With LAK on r2SCAN geometries, we obtain for an In atom (bonded to 5 O; 3.94 Å from the defect) at an O vacancy (charge 0; the missing O was bonded to 2 In and 1 Ga; nearest metals In at 1.7 Å, In at 1.9 Å, Ga at 2.0 Å, In at 3.6 Å and In at 3.8 Å) in a-In-Ga-O (cation ratio In:Ga = 2:1) (remark: such values missed their lab check, which had only other elements; a learned potential made the glass) a ¹¹⁵In NQCC (C_Q) of 317 MHz.
Calculations on an In atom (bonded to 5 O at 2.05 to 2.26 Å) in amorphous In-Ga-Zn-O (In:Ga:Zn = 2:3:1) (defect-free, melt-quenched sample 6) with HSE06 on r2SCAN geometries (remark: such values missed their lab check, which had only other elements; a learned potential made the glass; the sign means little, as η is near 1) yield a ¹¹⁵In NQCC (C_Q) of 171 MHz.
With r2SCAN meta-GGA, we obtain for an In atom (bonded to 6 O; to 5 O without the defect; 3.46 Å from the defect) at interstitial H (charge -1; as H on metal; nearest metals Zn at 1.6 Å, Zn at 2.4 Å, In at 2.7 Å, In at 3.3 Å and In at 3.4 Å) in a-In-Zn-O (cation ratio In:Zn = 2:1) (remark: such values missed their lab check, which had only other elements; a learned potential made the glass; usually not the lowest form at this charge) a ¹¹⁵In NQCC (C_Q) of -204 MHz and an electric field gradient asymmetry parameter of 0.87.
Calculations on an In atom (bonded to 6 O at 2.08 to 2.46 Å) in amorphous In-Ga-Zn-O (In:Ga:Zn = 10:1:1) (defect-free, melt-quenched sample 7) with r2SCAN meta-GGA (remark: such values missed their lab check, which had only other elements; a learned potential made the glass) yield a ¹¹⁵In NQCC (C_Q) of -234 MHz and an electric field gradient asymmetry parameter of 0.49.